DFT results

crystal & symmetry & method & remark & mixing energy relative to Ba$_3$Sc$_4$O$_9$ and Sr$_3$Sc$_4$O$_9$ in the R-3m structure [meV per atom] \\
\hline
rhombohedral barium strontium scandium oxide (Ba$_2$SrSc$_4$O$_9$) & R-3m, No. 166 & TM & doubtful: the cell and its end members may not have kept one structure & 12.29 \\